First-principles data

RPBE gives AuSn [P63/mmc] (NiAs-type structure, in tension along [0001], other stresses relaxed) a true axial stress σ_t under 7.5% tensile strain of 2.81 GPa and a true axial stress σ_t under 10% tensile strain of 2.61 GPa.
r2SCAN meta-GGA gives ZnSe (zinc(II) selenide) [F-43m] (tensile loading in the [110] direction, uniaxial stress state) a true axial stress σ_t under 1% tensile strain of 0.80 GPa, a true axial stress σ_t under 2.5% tensile strain of 1.94 GPa, a true axial stress σ_t under 5% tensile strain of 3.67 GPa, a true axial stress σ_t under 7.5% tensile strain of 5.18 GPa, a true axial stress σ_t under 10% tensile strain of 6.44 GPa and a true axial stress σ_t under 12.5% tensile strain of 7.50 GPa.
DFT (PBEsol) predicts that NbP (niobium phosphide) [I4_1md] (NbAs-type crystal, [001] tensile test, cell otherwise free to relax) has a true axial stress σ_t under 1% tensile strain of 2.11 GPa, a true axial stress σ_t under 2.5% tensile strain of 5.07 GPa, a true axial stress σ_t under 5% tensile strain of 9.63 GPa, a true axial stress σ_t under 7.5% tensile strain of 13.7 GPa, a true axial stress σ_t under 10% tensile strain of 17.3 GPa and a true axial stress σ_t under 12.5% tensile strain of 20.6 GPa.
r2SCAN meta-GGA predicts that Au (gold) [Fm-3m] (tensile loading in the [100] direction, uniaxial stress state) (remark: past the first instability in r2SCAN) has a true axial stress σ_t under 7.5% tensile strain of 3.53 GPa.
RPBE gives NbAl3 (niobium trialuminide) [I4/mmm] (D022, uniaxial [001] tension under a fixed hydrostatic tension of 2 GPa, all other stress components relaxed, stress and strain taken as increments from the hydrostatic state) a true axial stress σ_t under 15% tensile strain of 23.3 GPa.
DFT (PBEsol) gives an ordered alloy formed by replacing 1 out of every 16 W atoms with Os in W (tungsten) [Im-3m] (W15Os (Pm-3m), neutral cell, [100] uniaxial tension with lateral and shear stresses relaxed) a true axial stress σ_t under 1% tensile strain of 3.88 GPa, a true axial stress σ_t under 2.5% tensile strain of 9.14 GPa, a true axial stress σ_t under 5% tensile strain of 16.5 GPa, a true axial stress σ_t under 7.5% tensile strain of 22.3 GPa, a true axial stress σ_t under 10% tensile strain of 25.6 GPa and a true axial stress σ_t under 11.7% tensile strain of 26.1 GPa.
r2SCAN meta-GGA predicts that NiAl3 (nickel trialuminide) [Pnma] (cementite-type structure, axes c < a < b, in tension along [100], other stresses relaxed) has a true axial stress σ_t under 15% tensile strain of 12.8 GPa.
DFT (PBEsol) gives TaN (tantalum mononitride) [P-62m] (ε-phase, [2-1-10] tension, all other stress components relaxed) a true axial stress σ_t under 15% tensile strain of 52.0 GPa, a true axial stress σ_t under 17.5% tensile strain of 56.6 GPa, a true axial stress σ_t under 20% tensile strain of 59.4 GPa, a true axial stress σ_t under 20.5% tensile strain of 59.6 GPa, a true axial stress σ_t under 20.8% tensile strain of 59.6 GPa and a true axial stress σ_t under 21.2% tensile strain of 59.0 GPa.
r2SCAN meta-GGA gives an ordered alloy formed by replacing 1 out of every 16 Mo atoms with Zr in Mo (molybdenum) [Im-3m] (Mo15Zr (Pm-3m), neutral cell, [100] uniaxial tension with lateral and shear stresses relaxed) a true axial stress σ_t under 1% tensile strain of 3.65 GPa, a true axial stress σ_t under 2.5% tensile strain of 8.79 GPa, a true axial stress σ_t under 5% tensile strain of 16.4 GPa, a true axial stress σ_t under 7.5% tensile strain of 22.7 GPa, a true axial stress σ_t under 10% tensile strain of 27.2 GPa and a true axial stress σ_t under 11.2% tensile strain of 28.3 GPa.
RPBE predicts that ZnS (zinc sulphide) [F-43m] (tensile loading in the [100] direction, uniaxial stress state) has a true axial stress σ_t under 1% tensile strain of 0.55 GPa, a true axial stress σ_t under 2.5% tensile strain of 1.41 GPa, a true axial stress σ_t under 5% tensile strain of 2.94 GPa, a true axial stress σ_t under 7.5% tensile strain of 4.59 GPa, a true axial stress σ_t under 10% tensile strain of 6.31 GPa and a true axial stress σ_t under 12.5% tensile strain of 8.07 GPa.
DFT (PBEsol) gives Ru (ruthenium metal) [Fm-3m] (tensile loading in the [210] direction, uniaxial stress state) a true axial stress σ_t under 1% tensile strain of 4.28 GPa, a true axial stress σ_t under 2.5% tensile strain of 10.3 GPa and a true axial stress σ_t under 5% tensile strain of 19.8 GPa.
RPBE predicts that AlAs [F-43m] (in tension along [210], other stresses relaxed) has a true axial stress σ_t under 27.5% tensile strain of 14.2 GPa, a true axial stress σ_t under 28.7% tensile strain of 14.1 GPa and a true axial stress σ_t under 30% tensile strain of 13.7 GPa.